At the DFT-LDA level, Al2Ga5InN4P4 (P1) (remark: doubtful: it includes the strain energy of another functional's geometry) shows a ΔE_f of -0.48 eV per atom.

According to GGA-PBEsol, the (101) ordered InAs0.5Sb0.5 surface (P4/nmm) (slab thickness = 8.5 Å) has an average DOS within approximately ±0.2 eV of the Fermi level of 0.420 states/eV per atom.

According to GGA-PBEsol, a Pd_{Si} center in Ni2HfSi2 (I4/mmm) (25% Pd substitution) has an average DOS within approximately ±0.4 eV of the Fermi level of 0.710 states/eV per atom.

According to MACE-MPA-0 (machine-learned potential), the (110) zincblende lithium chloride surface (slab thickness = 15.4 Å) has a γ_surf of 0.22 J/m^2.

At the r2SCAN meta-GGA level, a Co_{Pt} center in Cu4PtLa (P-6m2) (sublattice concentration 1/6) shows an average DOS within approximately ±0.4 eV of the Fermi level of 0.463 states/eV per atom.

At the rev-vdW-DF2 level, a sheet of GaTeSiAs (P3m1) (3 layers) (remark: doubtful) shows an electron affinity (EA) of 4.83 eV.

According to HSE06 hybrid DFT, a neutral As interstitial in half-Heusler LiZnAs (F-43m) (48-atom cell) has a calculated HOMO-LUMO gap of 0.397 eV, a cell spin magnetic moment of 1 μB and a maximum site-projected spin moment of 0.185 μB.

At the GGA-PBEsol level, BiAgFr2I6 (Fm-3m) shows a calculated maximum gap around the Fermi energy of 0.633 eV and a calculated HOMO-LUMO gap of 0.633 eV.